Computed values

Crystal & Symmetry & Theory & Remark & Energy of mixing from Hf2SnS4Se2 and Hf2SnS4Te2 in the Cm structure [meV/atom] \\
\hline
Hf2 S4 Se1 Sn1 Te1 & No. 8 & r2SCAN-L & doubtful: it includes the strain energy of another functional's geometry & -5.617 \\